Simulation summary

1. ZnCd4SeSTe3 in Cm, monoclinic: GGA-PBEsol energy of mixing from ZnCd4Se2Te3 and ZnCd4S2Te3 in the Cm structure 4.402 meV/atom